Calculated properties

amorphous In-Zn oxide (In:Zn = 2:1), O atom (bonded to 3 In and 1 Zn; 3.40 Å from the defect) at interstitial H (charge -1; as a hydroxyl; nearest metals Zn at 2.4 Å, Zn at 2.5 Å, In at 2.7 Å, In at 2.8 Å and In at 3.0 Å) | r²SCAN (remark: such values missed their lab check; a learned potential made the glass; metals trap two of the electrons, and in HSE06 such forms are almost never as stable as charge +1; includes a lasting rearrangement of the glass) | ¹⁷O quadrupolar coupling constant C_Q 2.69 MHz | quadrupolar asymmetry parameter ηQ 0.86
a-InZnO (In:Zn = 1:1), O atom (bonded to 1 In and 3 Zn; 2.57 Å from the defect) at an O vacancy with one H 2.3 Å away (charge -1; as H on metal; the missing O was bonded to 1 In and 3 Zn; the metals nearest to the vacant site are In at 1.5 Å, Zn at 1.7 Å, Zn at 1.9 Å, Zn at 2.4 Å and Zn at 3.4 Å) | r²SCAN (remark: such values missed their lab check; a learned potential made the glass; it may ionize in a larger cell; metals trap two of the electrons, and in HSE06 such forms are almost never as stable as charge +1) | ¹⁷O quadrupolar coupling constant C_Q -3.84 MHz | quadrupolar asymmetry parameter ηQ 0.24